DFT results

| compound | symmetry | system | method | remark | result |
|---|---|---|---|---|---|
| gallium nitride | - | defect pair of cadmium on the gallium site and boron on the gallium site (Cd_Ga–B_Ga), charge 0, spin 1/2, about C1 symmetry, nucleus: N with 1 B at 1.65 Å and 3 Ga at 2.00 to 2.01 Å, 2.51 Å from the atom with the most spin | DD-PBE0 on HSE06 geometries | - | isotropic ¹⁴N hfcc 12.1 MHz; nitrogen-14 anisotropic hyperfine parameter (A∥ − a)/2 4.62 MHz; C_Q(¹⁴N) 1.01 MHz; Voronoi spin population of the atom 0.086 electrons |
| BN | F-43m | Ti on B's site, charge -1, spin 1, about Td symmetry, nucleus: N with 4 B at 1.53 to 1.57 Å, 4.0 Å from the atom with the most spin, mean of 12 alike | r2SCAN on HSE06 geometries | in a test radical the isotropic part was over 25% off the all-electron value | isotropic ¹⁴N hfcc 1.72 MHz; nitrogen-14 anisotropic hyperfine parameter (A∥ − a)/2 0.12 MHz |
| aluminum nitride | - | defect pair of germanium on the aluminum site and calcium on the aluminum site (Ge_Al–Ca_Al), charge +1, spin 1/2, about C1 symmetry, nucleus: N with 4 Al at 1.86 to 1.91 Å, 2.78 Å from the atom with the most spin | r2SCAN on HSE06 geometries | in a test radical the isotropic part was over 25% off the all-electron value | isotropic ¹⁴N hfcc 4.96 MHz; nitrogen-14 anisotropic hyperfine parameter (A∥ − a)/2 3.45 MHz |
| anatase (titanium dioxide) | - | defect pair of nitrogen on the oxygen site and nitrogen on the oxygen site (N_O–N_O), charge -1, spin 1/2, about C1 symmetry, nucleus: N with 3 Ti at 1.87 to 1.92 Å, part of the defect, 2.7 Å from the atom with the most spin | PBEsol on HSE06 geometries | this charge is never the stable one | isotropic ¹⁴N hfcc 7.64 MHz; nitrogen-14 anisotropic hyperfine parameter (A∥ − a)/2 6.91 MHz; C_Q(¹⁴N) 2.27 MHz; Voronoi spin population of the atom 0.153 electrons |
| zinc oxide | - | defect pair of nitrogen on the oxygen site and copper on the zinc site (N_O–Cu_Zn), charge -1, spin 1/2, about C3v symmetry, nucleus: N with 1 Cu at 1.87 Å and 3 Zn at 1.92 Å, part of the defect, 1.87 Å from the atom with the most spin | PBEsol on HSE06 geometries | - | isotropic ¹⁴N hfcc 16.6 MHz; nitrogen-14 anisotropic hyperfine parameter (A∥ − a)/2 11.7 MHz; C_Q(¹⁴N) 1.74 MHz; Voronoi spin population of the atom 0.259 electrons |
| beta-Si3N4 | P63/m | Si on N's site next to Si on N's site, charge +1, spin 1/2, on the N site with 3 Si at a mean 1.73 Å and the N site with 3 Si at a mean 1.73 Å, about C3 symmetry, nucleus: N with 3 Si at 1.71 to 1.73 Å, 5.42 Å from the atom with the most spin, mean of 3 alike | r2SCAN on HSE06 geometries | this charge is never the stable one; in a test radical the isotropic part was over 25% off the all-electron value | isotropic ¹⁴N hfcc 0.65 MHz; nitrogen-14 anisotropic hyperfine parameter (A∥ − a)/2 0.21 MHz |
| orthorhombic disilicon dinitride oxide | Cmc21 | scandium on the silicon site (Sc_Si), charge 0, spin 1/2, about C1 symmetry, nucleus: N with 2 Si at 1.75 Å and 1 Sc at 2.19 Å, with the most spin | HSE | - | isotropic ¹⁴N hfcc 24.3 MHz; nitrogen-14 anisotropic hyperfine parameter (A∥ − a)/2 37.5 MHz; C_Q(¹⁴N) 5.06 MHz; η 0.48; Voronoi spin population of the atom 0.811 electrons; s contribution to the site's PAW-sphere spin magnetisation 0.019 electrons |
| ordered Hf0.5Zr0.5O2 | Pc | defect pair of nitrogen on the oxygen site and fluorine on the oxygen site (N_O–F_O), polar orthorhombic phase, Hf and Zr in alternate (001) planes, charge +1, spin 1/2, on the O site with 1 Hf and 2 Zr at a mean 2.11 Å and the O site with 2 Hf and 1 Zr at a mean 2.11 Å, about C1 symmetry, nucleus: N with 2 Hf at 2.11 to 2.17 Å and 1 Zr at 2.22 Å, part of the defect and with the most spin | DD-PBE0 on HSE06 geometries | this charge is never the stable one | isotropic ¹⁴N hfcc 18.2 MHz; nitrogen-14 anisotropic hyperfine parameter (A∥ − a)/2 36.9 MHz; C_Q(¹⁴N) 5.88 MHz; Voronoi spin population of the atom 0.835 electrons |